europium gallium hydride (EuGa<sub>2</sub>H<sub>2</sub>) (P-3m1)
functional: r²SCAN
net spin moment: 1.40 μB per atom

lead oxide (PbO<sub>2</sub>) (P-3m1)
functional: r2SCAN+rVV10
ΔH<sub>f</sub>: -0.87 eV per atom
experimental value: PbO2 (rutile, P42/mnm): formation enthalpy = -277 kJ/mol (298 K)

Si: the Si(001) surface with 1 B and 4 Cl added, structure 56fa09
functional: PBEsol
net change in energy since the start: -1.09 eV

barium scandium fluoride (BaScF<sub>5</sub>) (C2/m)
functional: r²SCAN
calculated minimum direct band gap: 6.81 eV

Th-Zr-Rh-Sn compound Th<sub>2</sub>ZrRh<sub>3</sub>Sn<sub>3</sub> (Amm2)
functional: GGA-PBEsol
mass density: 10.78 g/cm³
D(E<sub>F</sub>): 0.29 per eV per atom

Sc-Ga compound ScGa<sub>2</sub> (Imma)
functional: GGA-PBE
mass density: 5.62 g/cm³
formation energy with respect to competing phases: 3 meV per atom
cohesive energy E<sub>c</sub>: 3.69 eV per atom
D(E<sub>F</sub>): 0.59 per eV per atom

Mg-Sn compound Mg<sub>2</sub>Sn (P-62m)
functional: r²SCAN
net spin moment: 0.00 μB per atom

cesium lithium fluoride (CsLi<sub>2</sub>F<sub>3</sub>) (Cmc2<sub>1</sub>)
functional: DD-r2SCANH with spin-orbit coupling
energy by which the lowest direct gap exceeds the band gap with the DD-r2SCANH functional: 0.00 eV